{"compound": "CsBaI3", "space_group": "Pm-3m", "method": "SevenNet-0+D3(BJ) (machine-learned potential)", "bulk modulus K [GPa]": 29}
{"compound": "NiVTe4", "space_group": "P2_1/m", "system": "uniaxially strained by -2.4% along [010]", "method": "MACE-MPA-0 (machine-learned potential)", "total energy per atom referenced to zero strain [meV atom⁻¹]": 1.471, "tension-positive uniaxial stress [GPa]": -0.757}